monoclinic Ca2 Hf1 O6 Sc1 (space group P2_1/c) was studied in DFT-HSE06, where its calculated E_gap equals 0.00 eV.